Simulation summary

[r2SCAN+rVV10] Na6Si2Se7 [C2/c, no. 15]: energy separation between the two highest valence bands = 0.00 eV
[r2SCAN+rVV10] C6H12F6N2OSi [P21, no. 4]: mean Bader atomic volume of nitrogen = 12.8 Å^3, mean Bader atomic volume of hydrogen = 3.3 Å^3, mean Bader atomic volume of silicon = 2.3 Å^3, mean Bader atomic volume of carbon = 10.7 Å^3, mean Bader atomic volume of oxygen = 18.5 Å^3, mean Bader atomic volume of fluorine = 14.8 Å^3
[r2SCAN+U shifted to the HSE06 gap] Ba2Ni3O8 [C2/m, no. 12]: n(589 nm) for E ⊥ bc = 2.62, refractive index nb at 589 nm = 2.87, nc(589 nm) = 2.93
[r2SCAN+U] Sr3CaMn2FeO10 [I4mm]: average Bader charge of Sr = 1.60 e, average Bader charge of Ca = 1.64 e, average Bader charge of Mn = 2.00 e, average Bader charge of Fe = 1.98 e, average Bader charge of O = -1.24 e
[r2SCAN] Hf2Pd3Hg [P4mm, no. 99]: number of electrons in occupied 5d states per Hf atom = 3.0, occupied Hf 5d band centre relative to EF = -2.76 eV, number of electrons in occupied 4d states per Pd atom = 9.2, occupied Pd 4d band centre relative to EF = -3.50 eV, number of electrons in occupied 5d states per Hg atom = 9.8, occupied Hg 5d band centre relative to EF = -8.30 eV
[r2SCAN+rVV10] AuSn4Te5 [I4/mmm, no. 139]: Fermi-level DOS projected onto Au 5d orbitals (per eV per Au atom) = 0.33, Fermi-level DOS projected onto Sn 5s orbitals (per eV per Sn atom) = 0.10, Fermi-level DOS projected onto Sn 5p orbitals (per eV per Sn atom) = 0.15, Fermi-level DOS projected onto Te 5s orbitals (per eV per Te atom) = 0.017, Fermi-level DOS projected onto Te 5p orbitals (per eV per Te atom) = 0.36
[r2SCAN] CrRh2S4 [P4122]: magnetization M = 0.00 μ_B/atom
[r2SCAN] Ba2Cu3Ge5 [Ibam]: ε′(633 nm) = -0.69, ε2 at 633 nm = 17
[r2SCAN+rVV10] K4CeY3Se8 [R-3m, no. 166]: energy above the convex hull = 4 meV/atom, E_coh = 4.71 eV/atom, density ρ = 4.24 g/cm³
[r2SCAN+rVV10] C2H9N5O7 [P-1, no. 2]: elastic constant C24 = -4.0 GPa, elastic constant C25 = -2.8 GPa, elastic constant C26 = 9.2 GPa, elastic constant C34 = 5.4 GPa, elastic constant C35 = -0.1 GPa, elastic constant C36 = 3.6 GPa
[HSE06] SrEuNiWO6 [F-43m, no. 216]: largest sphere-integrated Eu moment magnitude = 6.86 μ_B, largest sphere-integrated Ni moment magnitude = 1.72 μ_B
[r2SCAN+rVV10] Tl2TiI2Br4 [I4/mmm, no. 139]: EFG Vzz (Tl) = 7.64 ×10²¹ V/m², Tl-site field-gradient asymmetry parameter = 0.00, EFG Vzz (Ti) = 3.33 ×10²¹ V/m², Ti-site field-gradient asymmetry parameter = 0.00, modulus of the titanium nuclear quadrupole coupling e²Qq/h = 19.9 MHz, highest zero-field quadrupole resonance frequency of the Ti nuclei = 4.27 MHz